First-principles data

Formula & Case & Theory & Remark & Result \\
\hline
Rh(111) surface step CH3CH(CH3)OH(a) → CH3CH(CH2)OH(a) + H(a) (1.9 MeCp/nm² preadsorbed) & 1.57 nm² cell & RPBE//rev-vdW-DF2 & the reactant is unbound in this method, so this means little & activation energy from the adsorbed reactant 1.24 eV \\
SiH2Cl2(ads) → SiH2Cl(ads) + Cl(ads) over EtCp-precovered (1.9 per nm²) Co/Si-terminated CoSi(100) & 1.56 nm² cell & harmonic transition-state theory on RPBE//rev-vdW-DF2 & it may split as it lands; the barrier may be too high, as the path starts above the reactants' lowest state & log10 kf(200 °C) in s⁻¹ 8.0; log10 kf(300 °C) in s⁻¹ 8.8; log10 kf(400 °C) in s⁻¹ 9.4 \\